## clean a-InGaZnO4 slab, Si atom (bonded to 2 H and 2 Cl) of intact adsorbed SiH2Cl2, surface coverage 0.86 nm⁻²
r2SCAN+rVV10 results
remark: one small patch, and a learned potential made the glass; at best metastable, as a reacted form is lower
distance from Si to its nearest bonded H neighbour: 1.46 Å
maximum bond distance r_max(Si–H): 1.47 Å
distance from Si to its nearest bonded Cl neighbour: 2.06 Å
maximum bond distance r_max(Si–Cl): 2.10 Å
height above the topmost non-hydrogen atom of the adsorbate-free surface: 1.4 Å

## bare CoSi2(111), ending in a Si-Co-Si trilayer, Si atom (in SiH2; bonded to 2 H, and to Co and 2 Si of the surface) of reacted SiH2I2 (split into SiH2 (on Co and Si) and 2 × I (on Co and Si)), coverage 0.91 per nm²
r2SCAN+rVV10 results
remark: other products may be lower
distance from Si to its nearest bonded H neighbour: 1.48 Å
maximum bond distance r_max(Si–H): 1.49 Å
bond length between adsorbate Si and surface Co: 2.25 Å
shortest bond length Si-Si (to the surface): 2.52 Å
longest bond length Si-Si (to the surface): 2.53 Å
height above the topmost non-hydrogen atom of the adsorbate-free surface: 1.6 Å

## adsorbate-free Cu(111), Si atom (in SiH3; bonded to 3 H, and to 3 Cu of the surface; one of 2 alike) of reacted Si2H6 (split into 2 × SiH3 (on Cu)), surface coverage 1.14 nm⁻²
r2SCAN+rVV10 results
remark: other products may be lower
distance from Si to its nearest bonded H neighbour: 1.49 Å
maximum bond distance r_max(Si–H): 1.58 Å
smallest r(Si–Cu) to a substrate atom: 2.36 Å
Si-Cu bond length to surface (max): 2.53 Å
height above the topmost non-hydrogen atom of the adsorbate-free surface: 2.0 Å

## bare TiN(100), Si atom (bonded to 4 H, and to N of the surface) of intact adsorbed SiH4, coverage 0.86 per nm²
r2SCAN+rVV10 results
distance from Si to its nearest bonded H neighbour: 1.51 Å
maximum bond distance r_max(Si–H): 1.66 Å
bond length between adsorbate Si and surface N: 1.75 Å
height above the topmost non-hydrogen atom of the adsorbate-free surface: 1.7 Å